Simulation summary

Within r²SCAN, a Zn atom (with a share of the trapped electrons; neighbours O at 1.98, 2.05 and 2.15 Å; nearest metal Zn at 2.45 Å; 4.13 Å from the defect) at interstitial H (charge -1; as a hydroxyl; nearest metals Zn at 2.3 Å, Ga at 2.4 Å, Ga at 2.5 Å, Zn at 2.6 Å and Ga at 3.3 Å) in a-Ga-Zn-O (cation ratio Ga:Zn = 2:1) (remark: a learned potential made the glass; it may ionize in a larger cell; metals trap two of the electrons) is found to have a gain of s electrons in the atom's sphere (relative to the same atom without the defect) of 0.12. A Ga atom (with a share of the trapped electrons; neighbours O at 1.89, 1.91 and 2.00 Å; nearest metal Ga at 2.46 Å; 2.48 Å from the defect) at interstitial H (charge -1; as a hydroxyl; nearest metals Ga at 2.5 Å, Ga at 2.6 Å, Ga at 3.1 Å, Ga at 3.1 Å and Ga at 3.2 Å) in amorphous Ga$_{2}$O$_{3}$ was studied in r²SCAN (remark: a learned potential made the glass; metals trap two of the electrons; includes a lasting rearrangement of the glass), where its gain of s electrons in the atom's sphere (relative to the same atom without the defect) equals 0.08. A Ga atom (with a share of the trapped electrons; neighbours O at 1.87, 1.97 and 2.01 Å; nearest metal Zn at 2.47 Å; 4.79 Å from the defect) at interstitial H (charge -1; as a hydroxyl; nearest metals Ga at 2.3 Å, Zn at 2.6 Å, In at 2.7 Å, Ga at 2.8 Å and In at 2.8 Å) in non-crystalline In–Ga–Zn oxide with [In]:[Ga]:[Zn] = 3:1:2 was studied in r²SCAN (remark: a learned potential made the glass; it may ionize in a larger cell; metals trap two of the electrons, and in HSE06 such forms are almost never as stable as charge +1), where its gain of s electrons in the atom's sphere (relative to the same atom without the defect) equals 0.16. Within r²SCAN, a Ga atom (with a share of the trapped electrons; neighbours O at 1.86, 1.90 and 1.98 Å; nearest metal Zn at 2.44 Å; 3.14 Å from the defect) at an O vacancy holding one H (charge -1; as H on metal; the missing O was bonded to 2 Ga and 1 Zn; nearest metals Zn at 1.7 Å, Ga at 1.9 Å, Zn at 2.5 Å, Zn at 3.0 Å and Ga at 3.1 Å) in a-Ga-Zn-O (cation ratio Ga:Zn = 1:1) (remark: a learned potential made the glass; metals trap two of the electrons; includes a lasting rearrangement of the glass) is found to have a gain of s electrons in the atom's sphere (relative to the same atom without the defect) of 0.11. Within r²SCAN, an In atom (with a share of the trapped electrons; neighbours O at 2.13, 2.14 and 2.15 Å; nearest metal Zn at 2.65 Å; 4.02 Å from the defect) at interstitial H (charge -1; as a hydroxyl; nearest metals In at 2.5 Å, In at 2.6 Å, In at 2.6 Å, In at 2.8 Å and In at 2.9 Å) in amorphous In-Zn oxide (In:Zn = 5:1) (remark: a learned potential made the glass; it may ionize in a larger cell; metals trap two of the electrons, and in HSE06 such forms are almost never as stable as charge +1) is found to have a gain of s electrons in the atom's sphere (relative to the same atom without the defect) of 0.18. An In atom (with a share of the trapped electrons; neighbours O at 2.08, 2.11, 2.45 and 2.55 Å; nearest metal Zn at 2.55 Å; 1.84 Å from the defect) at an O vacancy (charge 0; the missing O was bonded to 1 In and 2 Zn; nearest metals Zn at 1.7 Å, In at 1.8 Å, Zn at 2.3 Å, Zn at 3.4 Å and Zn at 3.5 Å) in amorphous In-Zn oxide (In:Zn = 1:1) was studied in r²SCAN (remark: a learned potential made the glass; the structure isn't a minimum in HSE06), where its gain of s electrons in the atom's sphere (relative to the same atom without the defect) equals 0.15. An In atom (with a share of the trapped electrons; neighbours O at 2.14, 2.22, 2.24 and 2.46 Å; nearest metal Zn at 2.69 Å; 2.37 Å from the defect) at an O vacancy (charge 0; the missing O was bonded to 1 In and 3 Zn; nearest metals Zn at 1.7 Å, In at 2.4 Å, Zn at 2.4 Å, Zn at 2.7 Å and Zn at 3.0 Å) in amorphous In-Zn oxide (In:Zn = 1:2) was studied in r²SCAN (remark: a learned potential made the glass), where its gain of s electrons in the atom's sphere (relative to the same atom without the defect) equals 0.14. A Zn atom (with a share of the trapped electrons; neighbours O at 1.94, 2.05 and 2.31 Å; nearest metal Ga at 2.49 Å; 3.03 Å from the defect) at interstitial H (charge -1; as a hydroxyl; nearest metals Ga at 2.4 Å, Ga at 2.5 Å, Ga at 2.5 Å, Ga at 2.6 Å and Zn at 2.6 Å) in a-Ga-Zn-O (cation ratio Ga:Zn = 5:1) was studied in r²SCAN (remark: a learned potential made the glass; metals trap two of the electrons; includes a lasting rearrangement of the glass), where its gain of s electrons in the atom's sphere (relative to the same atom without the defect) equals 0.09. A Ga atom (with a share of the trapped electrons; neighbours O at 1.88, 1.90 and 1.91 Å; nearest metal Ga at 2.38 Å; 2.33 Å from the defect) at interstitial H (charge -1; as a hydroxyl; nearest metals Ga at 2.1 Å, Ga at 2.3 Å, In at 2.4 Å, Zn at 2.7 Å and Zn at 3.2 Å) in non-crystalline In–Ga–Zn oxide with [In]:[Ga]:[Zn] = 2:3:1 was studied in r²SCAN (remark: a learned potential made the glass; the structure isn't a minimum in HSE06; metals trap two of the electrons, and in HSE06 such forms are almost never as stable as charge +1), where its gain of s electrons in the atom's sphere (relative to the same atom without the defect) equals 0.12. An In atom (with a share of the trapped electrons; neighbours O at 2.12, 2.14, 2.17 and 2.29 Å; nearest metal Ga at 2.66 Å; 1.8 Å from the defect) at an O vacancy (charge 0; the missing O was bonded to 1 In and 2 Ga; nearest metals Ga at 1.5 Å, In at 1.8 Å, Ga at 2.3 Å, Ga at 3.2 Å and Ga at 3.4 Å) in a-In-Ga-O (cation ratio In:Ga = 1:5) was studied in r²SCAN (remark: a learned potential made the glass), where its gain of s electrons in the atom's sphere (relative to the same atom without the defect) equals 0.10. An In atom (with a share of the trapped electrons; neighbours O at 2.14, 2.16, 2.21 and 2.26 Å; nearest metal In at 3.22 Å; 2.03 Å from the defect) at an O vacancy with one H 4.4 Å away (charge -1; as H on metal; the missing O was bonded to 2 In and 2 Zn; the metals nearest to the vacant site are In at 1.8 Å, In at 2.0 Å, Zn at 2.2 Å, Zn at 3.2 Å and In at 3.5 Å) in a-In-Zn-O (cation ratio In:Zn = 2:1) was studied in r²SCAN (remark: a learned potential made the glass; the structure isn't a minimum in HSE06; it may ionize in a larger cell; metals trap two of the electrons, and in HSE06 such forms are almost never as stable as charge +1), where its gain of s electrons in the atom's sphere (relative to the same atom without the defect) equals 0.09. Within r²SCAN, an In atom (with a share of the trapped electrons; neighbours O at 2.12, 2.24, 2.33 and 2.45 Å; nearest metal In at 2.99 Å; 2.13 Å from the defect) at an O vacancy holding one H (charge -1; as H on metal; the missing O was bonded to 4 In; nearest metals In at 1.5 Å, In at 2.1 Å, In at 2.2 Å, In at 2.5 Å and Zn at 3.7 Å) in non-crystalline In–Ga–Zn oxide with [In]:[Ga]:[Zn] = 5:1:6 (remark: a learned potential made the glass; it may ionize in a larger cell; metals trap two of the electrons, and in HSE06 such forms are almost never as stable as charge +1) is found to have a gain of s electrons in the atom's sphere (relative to the same atom without the defect) of 0.19. Within r²SCAN, a Ga atom (with a share of the trapped electrons; neighbours O at 1.89, 1.93 and 1.96 Å; nearest metal In at 2.77 Å; 1.69 Å from the defect) at an O vacancy with one H 3.2 Å away (charge -1; as H on metal; the missing O was bonded to 3 In and 1 Ga; the metals nearest to the vacant site are Ga at 1.7 Å, In at 1.8 Å, In at 2.5 Å, Ga at 3.6 Å and Ga at 3.7 Å) in a-In-Ga-O (cation ratio In:Ga = 1:1) (remark: a learned potential made the glass; metals trap two of the electrons, and in HSE06 such forms are almost never as stable as charge +1) is found to have a gain of s electrons in the atom's sphere (relative to the same atom without the defect) of 0.13. Within r²SCAN, a Zn atom (with a share of the trapped electrons; neighbours O at 1.94, 1.99 and 1.99 Å; nearest metal In at 2.58 Å; 2.2 Å from the defect) at an O vacancy with one H 2.7 Å away (charge -1; as H on metal; the missing O was bonded to 1 In and 3 Zn; the metals nearest to the vacant site are In at 1.4 Å, Zn at 2.2 Å, Zn at 2.4 Å, Zn at 3.0 Å and In at 3.2 Å) in amorphous InGaZnO$_{4}$ (remark: a learned potential made the glass; metals trap two of the electrons, and in HSE06 such forms are almost never as stable as charge +1; includes a lasting rearrangement of the glass) is found to have a gain of s electrons in the atom's sphere (relative to the same atom without the defect) of 0.06. Within r²SCAN, an In atom (with a share of the trapped electrons; neighbours O at 2.10, 2.16, 2.25 and 2.35 Å; nearest metal In at 2.94 Å; 1.9 Å from the defect) at an O vacancy with one H 2.4 Å away (charge -1; as H on metal; the missing O was bonded to 1 In, 1 Ga and 2 Zn; the metals nearest to the vacant site are In at 1.7 Å, In at 1.9 Å, Ga at 2.5 Å, In at 2.5 Å and In at 3.4 Å) in non-crystalline In–Ga–Zn oxide with [In]:[Ga]:[Zn] = 3:2:1 (remark: a learned potential made the glass; it may ionize in a larger cell; metals trap two of the electrons, and in HSE06 such forms are almost never as stable as charge +1) is found to have a gain of s electrons in the atom's sphere (relative to the same atom without the defect) of 0.12. Within r²SCAN, a Ga atom (with a share of the trapped electrons; neighbours O at 1.85, 1.87 and 1.97 Å; nearest metal Ga at 2.42 Å; 1.68 Å from the defect) at an O vacancy holding one H (charge -1; as H on metal; the missing O was bonded to 3 Ga; nearest metals Ga at 1.6 Å, Ga at 1.7 Å, Ga at 2.1 Å, Ga at 3.4 Å and Ga at 3.5 Å) in non-crystalline In–Ga–Zn oxide with [In]:[Ga]:[Zn] = 1:4:1 (remark: a learned potential made the glass; metals trap two of the electrons, and in HSE06 such forms are almost never as stable as charge +1) is found to have a gain of s electrons in the atom's sphere (relative to the same atom without the defect) of 0.12. Within r²SCAN, a Zn atom (with a share of the trapped electrons; neighbours O at 1.89 and 1.93 Å; nearest metal Ga at 2.45 Å; 1.57 Å from the defect) at an O vacancy (charge 0; the missing O was bonded to 1 Ga and 2 Zn; nearest metals Zn at 1.6 Å, Zn at 1.6 Å, Ga at 1.6 Å, Zn at 3.2 Å and Zn at 3.4 Å) in amorphous Ga-Zn oxide (Ga:Zn = 1:5) (remark: a learned potential made the glass) is found to have a gain of s electrons in the atom's sphere (relative to the same atom without the defect) of 0.10. Within r²SCAN, a Ga atom (with a share of the trapped electrons; neighbours O at 1.91, 1.92 and 1.99 Å; nearest metal Zn at 2.59 Å; 1.39 Å from the defect) at an O vacancy (charge 0; the missing O was bonded to 1 Ga and 2 Zn; nearest metals Ga at 1.4 Å, Zn at 1.5 Å, Zn at 2.1 Å, Zn at 3.1 Å and In at 3.5 Å) in amorphous In-Ga-Zn oxide (In:Ga:Zn = 2:1:3) (remark: a learned potential made the glass) is found to have a gain of s electrons in the atom's sphere (relative to the same atom without the defect) of 0.10.